Computed values

## CdMg₃Te₄ (P-43m, #215), vanadium incorporated on the Cd sublattice, an ordered alloy
HSE06 results
remark: spin-orbit coupling matters here, and is left out; less sure for a partly filled d or f shell; the host's gap may be too narrow; this method missed its lab check
transition level above valence band (+1/0): 0.92 eV
transition level below conduction band (+1/0): 1.84 eV

## 4H-carborundum (P6₃mc, #186), P–vacancy complex (P_C–V_C), on the hexagonal site of C and the quasi-cubic site of C, net spin 0 μB at charge +1 and 1 μB at charge 0
HISS results
remark: one charge is never the lowest (negative U); this method missed its lab check
transition level above valence band (+1/0): 2.66 eV
transition level below conduction band (+1/0): 1.02 eV

## anatase titania (I4₁/amd, #141), Bi incorporated on the Ti sublattice (Bi_Ti), net spin 0 μB at charge +1 and 1 μB at charge 0
HISS results
remark: one charge is never the lowest (negative U); this method missed its lab check
transition level above valence band (+1/0): 3.62 eV
transition level below conduction band (+1/0): 0.85 eV

## cubic strontium titanium oxide, vanadium incorporated on the Ti sublattice
r2SCAN with HSE06 band edges results
remark: less sure for a partly filled d or f shell; a charge may not be stable; the host's gap is unsure; this method missed its lab check
transition level above valence band (0/-1): 2.67 eV
transition level below conduction band (0/-1): 0.67 eV
transition level above valence band (-1/-2): 2.87 eV
transition level below conduction band (-1/-2): 0.46 eV

## ScAl7N8 (Cm), B on Sc's site, an ordered alloy
r2SCAN with HSE06 band edges + a polaron self-interaction correction results
remark: the host's gap may be too narrow
transition level above valence band (+1/0): 1.07 eV
transition level below conduction band (+1/0): 4.27 eV

## alpha-gallia, Pt interstitial (Ptᵢ)
r2SCAN with HSE06 band edges results
remark: a lower state may be missing; spin-orbit coupling matters here, and is left out; less sure for a partly filled d or f shell; the host's gap may be too narrow
transition level above valence band (+2/0): 3.32 eV
transition level below conduction band (+2/0): 1.32 eV

## c-boron nitride, H interstitial (Hᵢ), net spin 1 μB at charge 0 and 0 μB at charge -1, in a metastable form at charge -1
r2SCAN results
remark: this method missed its lab check
transition level above valence band (0/-1): 4.65 eV
transition level below conduction band (0/-1): 0.35 eV

## monoclinic arsenic(III) selenide (P2₁/c, #14), Pt interstitial (Ptᵢ)
DD-RSH-CAM results
remark: a lower state may be missing; spin-orbit coupling matters here, and is left out; less sure for a partly filled d or f shell; this method missed its lab check
transition level above valence band (+2/0): 0.89 eV
transition level below conduction band (+2/0): 1.27 eV
transition level above valence band (0/-2): 1.81 eV
transition level below conduction band (0/-2): 0.34 eV

## hexagonal La2O3 (P-3m1), Cu on La's site, net spin 2 μB at charge +2 and 1 μB at charge +1
r2SCAN results
remark: it has rearranged away from the named sites; the same atoms are lower as another defect; one charge would lose its carrier to a band; the host itself traps this carrier about as well; this method missed its lab check
transition level above valence band (+2/+1): -0.06 eV
transition level below conduction band (+2/+1): 4.29 eV

## gallium(III) arsenide, N–H complex (N_As–Hᵢ), net spin 1 μB at charge 0 and 0 μB at charge -1, in a metastable form at charge -1
r2SCAN results
remark: one charge would lose its carrier to a band; this method missed its lab check
transition level above valence band (0/-1): 1.10 eV
transition level below conduction band (0/-1): -0.14 eV

## rhombohedral antimony tritelluride, As interstitial (Asᵢ)
HSE06 results
remark: an unsure finite-size correction; a lower state may be missing; spin-orbit coupling matters here, and is left out; a charge may not be stable; this method missed its lab check
transition level above valence band (+3/-1): 0.13 eV
transition level below conduction band (+3/-1): 0.34 eV

## hafnium orthosilicate (I4₁/amd, #141), Fe interstitial (Feᵢ)
r2SCAN with HSE06 band edges results
remark: a lower state may be missing; less sure for a partly filled d or f shell; a charge may not be stable; the host's gap may be too narrow
transition level above valence band (0/-1): 5.67 eV
transition level below conduction band (0/-1): 1.58 eV
transition level above valence band (-1/-2): 5.82 eV
transition level below conduction band (-1/-2): 1.43 eV